crystal & case & method & remark & Fermi-contact term A$_{iso}$ for N-14, atom of highest spin density, q = +3 [MHz] \\
\hline
O vacancy with 2 N in place of 2 O beside it near the interface of orthorhombic Hf0.5Zr0.5O2(100) on amorphous SiO2 & offset 0.3 Å from interface no. 1 toward the interior of the orthorhombic Hf$_{0.5}$Zr$_{0.5}$O$_{2}$ & HSE06 hybrid DFT & one site in one model; this method missed its lab check & 41.6 \\